DFT (PBEsol) gives Y3Ru2In [P4/mmm, no. 123] (+2% biaxial strain in the (110) plane) (remark: without LO-TO splitting) an ω_max(Γ) of 212 cm^-1.

r2SCAN meta-GGA gives TiZnBi [I4/mmm, no. 139] (+3.6% shear strain between [110] and [001]) (remark: without LO-TO splitting) an ω_max(Γ) of 265 cm^-1.